Simulation summary

Q: What does HSE06 give for the N_O defect in a-In-Ga-O (In/Ga = 3/1) (at an O site originally bonded to Ga at 1.95 Å, In at 2.14 Å, In at 2.26 Å, In at 2.45 Å) (remark: a learned potential made the glass; not checked against measurements, and a related check on crystals missed; the RPA puts such levels lower in energy; one site in one model)?
A: The transition level ε(+1/−1) measured down from the CBM is 0.65 eV.